Simulation summary

When Ti<sub>7</sub>C<sub>3</sub> (R-3m) (partner: Zn(0001)) is calculated with DFT (r2SCAN), the W<sub>adh</sub> with Zn(0001) (DFT, r²SCAN) is 2.47 J/m2 and the wetting ratio with the zinc (0001) surface calculated using the r²SCAN meta-GGA is 3.17.